DFT results

r²SCAN+rVV10 with HSE06 band edges gives the Cu3Sn(100) [Pmmn]/InBO3(10-11) [R-3c] interface (remark: this method failed a lab check: a barrier's change between two metals on one substrate) a Schottky barrier to the conduction band of 1.40 eV and a Schottky barrier to the valence band of 3.36 eV. r²SCAN with HSE06 band edges gives Lu3Si5 on BAs(001) (remark: this method failed a lab check: a barrier's change between two contacts on one III–V crystal; this method failed a lab check: a barrier's change between two nitrides or other such compounds on Si or Ge) a Schottky barrier to the conduction band of 1.16 eV and a Schottky barrier to the valence band of 0.597 eV. r²SCAN with HSE06 band edges gives a Ta/Cd2SeTe(001) Schottky contact (remark: this method failed a lab check: a barrier's change between two contacts on one III–V crystal; this method failed a lab check: a barrier's change between two nitrides or other such compounds on Si or Ge) a Schottky barrier to the conduction band of 0.243 eV and a Schottky barrier to the valence band of 0.854 eV. r²SCAN+rVV10 with HSE06 band edges gives the NbRu(111) [P4/mmm]/ZrMo2O8(20-1) [C2/c] interface (remark: this method failed a lab check: a barrier's change between two metals on one substrate) a Schottky barrier to the conduction band of 0.373 eV and a Schottky barrier to the valence band of 3.96 eV.